Relaxed structures from a DFT study of Bi on As's site at the As core of the 90° Shockley partial in GaAs (F-43m)

They can include metastable forms and reference structures, such as a clean host or a free molecule. Learned potentials proposed many of the starting structures, and made any amorphous part.

The defect in the dipole's cell (As287BiGa288), relaxed in r2SCAN:
576
Lattice="19.6274 -19.6999 0.0151 21.968 19.6999 -0.0305 0 0 16.0337" pbc="T T T"
As 20.432 -16.824 0.011
Ga 22.724 -15.996 0.011
As 15.684 -13.525 0.012
As 22.625 -13.539 0.007
Ga 18.006 -12.706 0.013
As 10.981 -10.242 0.023
As 17.971 -10.247 0.009
Ga 20.291 -9.433 0.006
As 20.323 -6.975 0.006
As 27.203 -6.99 -0.003
Ga 22.639 -6.154 0.003
Ga 29.509 -6.201 0.013
Ga 8.595 -6.111 0.017
Ga 15.704 -6.137 0
As 36.235 -3.799 -0.007
As 8.503 -3.656 0.017
As 22.757 -3.694 0.001
As 29.563 -3.739 0.007
Ga 3.811 -2.863 0.014
Ga 18.189 -2.869 -0.001
Ga 25.075 -2.865 -0.008
As 18.529 -0.426 -0.002
Ga 1.11 0.418 0.023
As 35.455 2.831 0.013
As 21.141 2.87 -0.006
Ga 16.641 3.745 -0.002
Ga 23.471 3.708 -0.008
Ga 37.766 3.717 -0.005
As 30.595 6.129 0.036
As 16.712 6.179 0.003
As 23.582 6.163 -0.004
Ga 19.004 6.988 -0.004
Ga 25.91 6.98 0.001
Ga 32.938 6.97 0.003
As 12.134 9.404 -0.015
As 19.025 9.435 0
As 25.947 9.441 -0.002
Ga 14.435 10.184 0.029
Ga 21.32 10.264 -0.008
Ga 28.271 10.268 0.009
As 21.281 12.719 -0.01
As 28.246 12.731 -0.006
Ga 16.692 13.457 -0.008
Ga 23.583 13.545 -0.013
As 23.474 16 -0.021
Ga 18.858 16.794 -0.014
As 3.449 -0.413 0.078
Ga 7.908 0.398 0.058
Ga 30.572 3.649 0.1
As 14.416 12.619 0.078
Ga 31.88 -3.022 0.197
Ga 13.885 0.616 0.267
As 32.475 -0.634 0.795
Ga 11.642 0.607 1.301
As 34.771 -0.622 1.778
Ga 12.179 -6.045 1.943
As 12.24 -3.565 1.851
As 28.784 -0.469 1.945
Ga 24.301 0.429 1.941
As 10.969 2.929 1.894
Ga 8.705 7.008 1.944
As 16.99 -16.813 2.018
Ga 19.294 -15.981 2.019
As 19.174 -13.53 2.014
As 26.046 -13.507 1.988
Ga 14.474 -12.739 2.017
Ga 21.48 -12.713 2.01
As 14.467 -10.257 2.01
As 21.442 -10.258 2.007
As 28.307 -10.26 1.987
Ga 30.617 -9.512 1.998
Ga 9.816 -9.379 2.031
Ga 16.803 -9.43 2.015
Ga 23.744 -9.432 2.006
As 30.607 -7.083 2.004
As 16.84 -6.963 2.019
As 23.771 -6.98 2.004
As 9.828 -6.89 2.017
Ga 19.177 -6.152 2.012
Ga 26.075 -6.174 1.998
As 5.024 -3.665 2.026
As 19.302 -3.693 2.017
As 26.167 -3.716 1.995
Ga 35.121 -3.047 2.019
Ga 21.637 -2.859 2.002
Ga 28.471 -2.928 2.009
Ga 14.683 -2.808 1.978
As 21.954 -0.409 1.989
Ga 17.496 0.408 2.029
Ga 39.298 0.436 1.986
As 4.238 2.873 2
As 17.717 2.864 2.001
As 24.631 2.875 1.989
Ga 34.157 3.58 2.014
Ga 20.018 3.697 2.001
Ga 27.004 3.678 1.998
Ga 6.493 3.753 1.96
Ga 13.211 3.815 1.967
As 27.085 6.147 2.002
As 34.101 6.081 1.996
As 13.271 6.233 2
As 20.128 6.152 2
Ga 15.577 6.972 2.01
Ga 22.435 6.988 2
Ga 29.43 6.962 2.044
As 15.587 9.406 2.027
As 22.472 9.446 1.999
As 29.46 9.445 2.016
Ga 17.874 10.234 2.007
Ga 24.785 10.275 2
As 17.837 12.682 2.008
As 24.761 12.735 1.995
Ga 20.121 13.52 1.998
Ga 27.078 13.576 2
As 20.012 15.973 1.989
Ga 22.291 16.816 1.984
As 21.975 19.274 1.993
Ga 32.892 -6.309 2.111
Ga 7.346 -2.789 2.064
As 15.207 -0.4 2.058
Ga 4.649 0.425 2.066
As 31.705 2.781 2.137
As 32.861 -3.874 2.228
As 7.032 -0.336 2.203
Ga 31.025 0.408 2.466
As 11.752 -0.361 3.631
Ga 11.191 -2.748 3.912
As 38.097 -0.429 3.923
Ga 27.643 0.405 3.902
Ga 35.725 0.42 3.893
Ga 9.858 3.799 3.923
As 9.847 6.23 3.94
As 20.443 -16.822 4.022
Ga 22.735 -15.993 4.023
As 15.679 -13.538 4.016
As 22.621 -13.543 4.015
Ga 18.003 -12.715 4.015
Ga 24.912 -12.722 4.007
As 10.981 -10.255 4.026
As 17.973 -10.257 4.013
As 24.867 -10.276 4.007
Ga 27.162 -9.48 3.996
Ga 13.305 -9.382 4.005
Ga 20.293 -9.44 4.011
As 20.329 -6.983 4.009
As 27.159 -7.046 4.003
As 13.323 -6.895 3.983
Ga 29.467 -6.336 4.007
Ga 22.642 -6.153 4.005
Ga 15.68 -6.107 4.02
Ga 8.673 -5.994 4.027
As 29.459 -3.92 3.996
As 36.248 -3.778 4.039
As 22.759 -3.698 4.001
As 15.776 -3.642 4.029
As 8.699 -3.488 4.031
Ga 3.787 -2.875 4.021
Ga 25.073 -2.874 3.995
Ga 18.157 -2.85 4.017
As 3.449 -0.42 4.022
As 25.341 -0.42 3.972
Ga 1.136 0.424 4.003
Ga 14.05 0.394 4.045
Ga 20.856 0.421 4.023
As 28.145 2.832 4.024
As 14.285 2.866 3.955
As 21.151 2.872 4.002
As 35.422 2.861 3.998
As 7.574 2.998 3.989
Ga 16.581 3.675 4
Ga 23.481 3.707 3.994
Ga 37.759 3.705 3.982
As 16.685 6.127 4.009
As 23.593 6.168 4
Ga 12.137 7.012 4.001
Ga 18.982 6.957 4.004
Ga 25.921 6.996 4.001
Ga 32.938 6.952 4.008
As 12.13 9.439 4.006
As 19.014 9.409 4.006
As 25.968 9.465 4.001
Ga 14.44 10.185 4.034
Ga 21.31 10.249 4.005
Ga 28.296 10.317 4.008
As 21.275 12.704 4.002
As 28.304 12.797 3.999
Ga 16.694 13.473 4.021
Ga 23.575 13.533 3.998
As 23.459 15.987 3.99
Ga 18.86 16.816 3.985
As 18.512 -0.407 4.075
Ga 30.565 3.62 4.13
As 30.593 6.108 4.071
As 14.427 12.616 4.073
Ga 31.669 -3.047 4.23
Ga 8.069 0.609 4.289
As 31.146 -0.642 4.767
Ga 10.308 0.598 5.326
As 28.845 -0.621 5.765
As 34.793 -0.478 5.925
Ga 39.258 0.422 5.939
As 10.94 2.92 5.904
As 16.963 -16.822 6.02
Ga 19.275 -15.994 6.023
As 19.163 -13.539 6.023
As 26.045 -13.505 6.025
Ga 14.511 -12.696 6.019
Ga 21.472 -12.722 6.02
As 21.433 -10.267 6.018
As 28.309 -10.262 6
As 14.486 -10.23 6.006
Ga 30.611 -9.489 6.027
Ga 9.817 -9.383 6.028
Ga 16.818 -9.421 6.015
Ga 23.734 -9.444 6.009
As 30.604 -7.058 6.034
As 16.855 -6.962 6.009
As 23.756 -6.994 6.012
As 9.827 -6.894 6.028
Ga 19.188 -6.152 6.012
Ga 26.06 -6.204 6.009
Ga 12.175 -6.048 6.007
As 26.125 -3.757 6.008
As 5 -3.696 6.018
As 19.316 -3.697 6.007
As 12.227 -3.562 6.005
Ga 28.423 -3.027 5.98
Ga 21.65 -2.864 6.007
Ga 35.083 -2.944 6.016
Ga 7.307 -2.808 6.015
As 21.976 -0.417 6.013
Ga 24.291 0.441 5.99
As 4.235 2.878 6.016
As 17.695 2.86 6.011
As 24.615 2.886 6.005
Ga 13.231 3.708 5.968
Ga 20.01 3.686 6.004
Ga 26.97 3.705 5.998
Ga 34.236 3.697 6.035
Ga 6.5 3.755 6.019
As 20.123 6.145 6.009
As 13.257 6.157 5.988
As 27.074 6.167 6.01
As 34.156 6.159 6.01
Ga 15.557 6.945 6.012
Ga 8.71 6.999 5.962
Ga 22.433 6.977 6.004
Ga 29.413 6.995 6.038
As 15.58 9.386 6.029
As 22.469 9.435 6.007
As 29.453 9.467 6.017
Ga 17.871 10.213 6.011
Ga 24.783 10.26 6.006
As 17.844 12.66 6.011
As 24.752 12.719 6.001
Ga 20.12 13.527 6.003
Ga 27.066 13.552 5.999
As 20.012 15.985 5.993
Ga 22.293 16.827 5.993
As 21.981 19.287 5.972
Ga 32.901 -6.3 6.083
Ga 14.638 -2.78 6.056
As 6.751 -0.4 6.096
Ga 4.472 0.416 6.059
Ga 17.316 0.417 6.071
As 31.91 2.829 6.141
As 32.872 -3.863 6.155
As 14.924 -0.331 6.197
Ga 32.563 0.442 6.43
As 10.198 -0.387 7.636
Ga 10.814 -2.773 7.913
As 25.482 -0.419 7.93
Ga 27.866 0.421 7.892
Ga 35.925 0.388 7.896
Ga 9.873 3.767 7.924
As 20.432 -16.824 8.03
Ga 22.724 -15.996 8.029
As 15.681 -13.527 8.027
As 22.624 -13.539 8.024
Ga 18.004 -12.707 8.028
Ga 24.907 -12.681 8.016
As 10.981 -10.241 8.036
As 17.97 -10.247 8.025
As 24.878 -10.237 8.015
Ga 13.316 -9.408 8.014
Ga 20.291 -9.433 8.022
Ga 27.182 -9.441 8.004
As 20.324 -6.975 8.022
As 27.2 -6.993 8.015
As 13.355 -6.937 7.99
Ga 22.641 -6.153 8.018
Ga 29.505 -6.211 8.033
Ga 8.595 -6.111 8.034
Ga 15.704 -6.137 8.016
As 29.556 -3.752 8.023
As 36.233 -3.797 8.002
As 8.503 -3.656 8.035
As 15.83 -3.682 8.011
As 22.762 -3.693 8.016
Ga 3.811 -2.863 8.034
Ga 18.189 -2.869 8.015
Ga 25.081 -2.864 8.008
As 18.527 -0.425 8.014
As 38.224 -0.436 7.972
Ga 1.108 0.417 8.044
Ga 20.844 0.422 7.996
As 35.448 2.829 8.017
As 7.629 2.878 7.999
As 21.14 2.87 8.011
As 28.181 2.863 7.976
As 14.359 2.997 8.006
Ga 16.641 3.745 8.015
Ga 23.47 3.709 8.009
Ga 37.759 3.715 8.005
As 30.595 6.138 8.032
As 9.841 6.2 7.96
As 16.712 6.18 8.02
As 23.582 6.164 8.014
Ga 12.138 6.972 7.99
Ga 19.004 6.988 8.015
Ga 25.911 6.98 8.018
Ga 32.94 6.973 8.011
As 12.133 9.403 8.001
As 19.025 9.434 8.02
As 25.947 9.44 8.016
Ga 14.435 10.181 8.031
Ga 21.32 10.264 8.011
Ga 28.271 10.267 8.028
As 21.282 12.719 8.009
As 28.246 12.73 8.012
Ga 16.69 13.459 8.006
Ga 23.584 13.545 8.007
As 23.475 16 7.999
Ga 18.853 16.799 7.997
As 3.448 -0.413 8.098
Ga 7.909 0.398 8.075
Ga 30.575 3.664 8.067
As 14.415 12.615 8.063
Ga 31.864 -3.032 8.209
Ga 13.885 0.616 8.285
As 32.43 -0.638 8.687
Ga 11.642 0.608 9.319
As 34.702 -0.615 9.77
As 12.241 -3.565 9.868
Ga 24.305 0.429 9.942
As 10.969 2.929 9.911
As 16.982 -16.813 10.03
Ga 19.288 -15.983 10.034
As 19.171 -13.531 10.029
As 26.044 -13.509 10.004
Ga 14.476 -12.733 10.032
Ga 21.478 -12.714 10.026
As 14.469 -10.253 10.026
As 21.44 -10.259 10.023
As 28.303 -10.266 10.003
Ga 30.612 -9.518 10.015
Ga 9.817 -9.381 10.046
Ga 16.804 -9.428 10.031
Ga 23.742 -9.434 10.022
As 30.602 -7.092 10.023
As 16.841 -6.962 10.035
As 23.769 -6.981 10.02
As 9.829 -6.891 10.033
Ga 19.178 -6.152 10.027
Ga 26.074 -6.174 10.016
Ga 12.179 -6.045 9.959
As 5.025 -3.667 10.045
As 19.304 -3.692 10.031
As 26.17 -3.714 10.014
Ga 35.113 -3.034 10.021
Ga 21.639 -2.859 10.016
Ga 28.478 -2.929 10.026
Ga 14.684 -2.808 9.995
As 28.767 -0.46 9.954
As 21.957 -0.41 9.996
Ga 17.497 0.409 10.046
Ga 39.271 0.433 9.993
As 4.237 2.871 10.017
As 17.717 2.865 10.019
As 24.636 2.874 10.001
Ga 34.162 3.596 10.012
Ga 20.019 3.697 10.019
Ga 27.01 3.672 10.012
Ga 6.492 3.751 9.977
Ga 13.211 3.816 9.984
As 27.089 6.142 10.016
As 34.105 6.092 10.009
As 13.27 6.234 10.016
As 20.129 6.152 10.019
Ga 8.703 7.004 9.96
Ga 15.576 6.976 10.025
Ga 22.435 6.987 10.019
As 15.583 9.41 10.038
As 22.472 9.445 10.018
As 29.463 9.438 10.031
Ga 17.87 10.237 10.024
Ga 24.786 10.274 10.018
As 17.831 12.686 10.024
As 24.761 12.734 10.014
Ga 20.116 13.523 10.014
Ga 27.079 13.574 10.019
As 20.004 15.977 10.003
Ga 22.284 16.817 10
As 21.956 19.274 10.006
Ga 32.901 -6.353 10.105
Ga 7.346 -2.789 10.082
As 15.208 -0.399 10.075
Ga 4.649 0.424 10.084
As 31.705 2.845 10.106
Ga 29.436 6.951 10.057
As 32.882 -3.933 10.194
As 7.032 -0.337 10.22
Ga 31.011 0.493 10.292
As 11.753 -0.361 11.648
Ga 11.192 -2.748 11.929
As 38.073 -0.428 11.935
Ga 27.619 0.403 11.93
Ga 35.691 0.427 11.915
Ga 9.858 3.798 11.94
As 20.439 -16.824 12.036
Ga 22.731 -15.996 12.039
As 15.678 -13.537 12.032
As 22.617 -13.547 12.031
Ga 18.002 -12.715 12.032
Ga 24.908 -12.728 12.024
As 10.982 -10.253 12.043
As 17.973 -10.257 12.03
As 24.86 -10.283 12.024
Ga 27.155 -9.492 12.013
Ga 13.307 -9.38 12.022
Ga 20.292 -9.441 12.027
As 27.145 -7.061 12.021
As 20.327 -6.984 12.026
As 13.324 -6.893 11.999
Ga 29.45 -6.35 12.026
Ga 22.639 -6.155 12.022
Ga 15.682 -6.106 12.037
Ga 8.673 -5.996 12.044
As 29.441 -3.937 12.022
As 22.756 -3.7 12.017
As 15.777 -3.641 12.046
As 8.7 -3.49 12.048
Ga 3.784 -2.875 12.037
Ga 25.069 -2.876 12.013
Ga 18.159 -2.849 12.033
As 3.444 -0.421 12.035
As 25.321 -0.421 11.978
Ga 1.128 0.422 12.013
Ga 20.864 0.42 12.038
As 28.147 2.826 12.042
As 14.285 2.867 11.972
As 21.155 2.871 12.018
As 35.41 2.87 12.011
As 7.573 2.997 12.006
Ga 16.58 3.678 12.017
Ga 23.486 3.703 12.011
Ga 37.753 3.705 11.996
As 16.682 6.132 12.027
As 9.846 6.229 11.957
As 23.596 6.165 12.016
Ga 12.136 7.011 12.018
Ga 18.98 6.958 12.021
Ga 25.926 6.991 12.018
Ga 32.943 6.955 12.025
As 12.129 9.438 12.024
As 19.011 9.411 12.022
As 25.97 9.46 12.017
Ga 21.308 10.25 12.021
Ga 28.3 10.308 12.026
As 21.271 12.705 12.017
As 28.306 12.791 12.016
Ga 16.686 13.48 12.035
Ga 23.572 13.533 12.014
As 23.455 15.987 12.005
Ga 18.849 16.818 11.999
As 36.234 -3.765 12.051
As 18.518 -0.407 12.091
Ga 14.052 0.394 12.062
Ga 30.57 3.609 12.143
As 30.6 6.1 12.091
Ga 14.441 10.181 12.051
As 14.425 12.609 12.089
Ga 31.709 -3.217 12.202
Ga 8.07 0.608 12.306
Bi 31.27 -0.609 12.772
Ga 10.308 0.598 13.343
As 28.733 -0.617 13.835
Ga 39.254 0.422 13.948
As 10.94 2.921 13.922
As 16.958 -16.822 14.035
Ga 19.272 -15.996 14.039
As 19.161 -13.541 14.04
As 26.044 -13.506 14.042
Ga 14.52 -12.684 14.037
Ga 21.47 -12.725 14.037
As 21.429 -10.27 14.035
As 28.308 -10.265 14.017
As 14.491 -10.221 14.024
Ga 30.609 -9.489 14.045
Ga 9.817 -9.386 14.047
Ga 16.822 -9.416 14.032
Ga 23.73 -9.449 14.027
As 16.856 -6.959 14.026
As 23.748 -7.001 14.03
As 9.828 -6.896 14.046
Ga 19.189 -6.15 14.029
Ga 26.05 -6.214 14.027
Ga 12.175 -6.048 14.024
As 26.112 -3.771 14.026
As 4.999 -3.697 14.032
As 19.315 -3.696 14.024
As 12.228 -3.562 14.022
Ga 28.402 -3.023 14.008
Ga 21.65 -2.864 14.024
Ga 35.083 -2.942 14.045
Ga 7.306 -2.809 14.031
As 34.816 -0.464 13.987
As 21.978 -0.417 14.032
Ga 24.294 0.438 14.012
As 4.234 2.877 14.031
As 17.696 2.861 14.026
As 24.62 2.883 14.023
Ga 13.231 3.708 13.986
Ga 20.012 3.685 14.019
Ga 26.977 3.702 14.02
Ga 6.499 3.754 14.036
As 20.123 6.145 14.024
As 13.257 6.158 14.006
As 27.077 6.163 14.03
As 34.167 6.182 14.03
Ga 15.555 6.95 14.032
Ga 8.709 6.997 13.979
Ga 22.434 6.975 14.02
As 22.469 9.434 14.022
As 29.456 9.457 14.038
Ga 17.868 10.216 14.027
Ga 24.783 10.259 14.021
As 17.839 12.664 14.025
As 24.751 12.718 14.016
Ga 20.116 13.528 14.019
Ga 27.066 13.55 14.014
As 20.006 15.986 14.007
Ga 22.288 16.827 14.008
As 21.978 19.287 13.983
As 30.605 -7.059 14.051
Ga 32.913 -6.329 14.12
Ga 14.639 -2.78 14.072
As 6.75 -0.4 14.111
Ga 4.471 0.415 14.072
Ga 17.32 0.417 14.087
Ga 34.261 3.728 14.062
Ga 29.418 6.981 14.063
As 15.577 9.391 14.053
As 32.889 -3.901 14.19
As 14.928 -0.331 14.213
As 31.933 2.891 14.2
Ga 32.672 0.572 14.679
As 10.197 -0.387 15.652
Ga 10.814 -2.773 15.929
Ga 27.841 0.419 15.929
Ga 35.978 0.395 15.935
Ga 9.873 3.767 15.941
Ga 24.907 -12.68 16.033
As 24.879 -10.236 16.032
Ga 13.316 -9.409 16.033
Ga 27.184 -9.439 16.021
As 13.355 -6.938 16.008
As 15.83 -3.682 16.028
As 25.466 -0.419 15.972
As 38.261 -0.439 16
Ga 20.847 0.421 16.016
As 7.629 2.878 16.016
As 28.176 2.859 16.005
As 14.359 2.997 16.023
As 9.841 6.201 15.977
Ga 12.139 6.973 16.008
